Within r²SCAN+D3(BJ), trigonal ordered GaTe0.5Se0.5 (P3m1) (remark: doubtful: it includes the strain energy of another functional's geometry) is found to have a formation energy from the elements of -0.51 eV per atom.
tetragonal NbO6Sr2Ti (I4/m) was studied in vdW-DF2 (remark: doubtful: it includes the strain energy of another functional's geometry), where its formation energy from the elements equals -3.36 eV per atom.
Measurements on HgS (P3221) find a formation enthalpy of -58.2 kJ/mol (α (cinnabar), 298 K). Within PBE+D3(BJ), cinnabar (HgS) (P3221) is found to have a formation energy from the elements of -0.24 eV per atom.
Within DFT-LDA, cubic Ag3Ti (Pm-3m) is found to have a formation energy from the elements of 0.21 eV per atom.
Within GGA-PBEsol, Cu4Ga2O7 (P63/mmc) is found to have a formation energy from the elements of -0.96 eV per atom.
Within PET-MAD-S 1.6 (machine-learned potential), rhombohedral MgP2Ru (R3m) is found to have a formation energy from the elements of -0.22 eV per atom.
Within revPBE, trigonal CdPbSe2 (P3m1) (remark: doubtful: it includes the strain energy of another functional's geometry) is found to have a formation energy from the elements of -0.49 eV per atom.
monoclinic C2TaTi (P2/m) was studied in LAK (remark: doubtful: it includes the strain energy of another functional's geometry), where its formation energy from the elements equals -0.87 eV per atom.